DD-PBE0 run on Cl_O in low-density a-InGaZnO4 (5.24 g/cm³), at an O site originally bonded to Ga at 1.86 Å, Ga at 1.90 Å, Zn at 2.03 Å, Zn at 2.27 Å, Fermi level at the conduction band minimum, against ½Cl2 and ½O2 (remark: a learned potential made the glass; not checked against measurements; one site in one model; the ion has left its site, so it's more like an interstitial near a neutral vacancy; a lower form of another sort isn't counted) finished: charged-state formation energy (q = -1) = 2.07 eV